Al₇Mn₃Sc₃Si₅ in P6₃/mmc, #194 was studied in r²SCAN, where its real part of the relative permittivity at 633 nm equals 6.6 and its ε2 at 633 nm equals 24.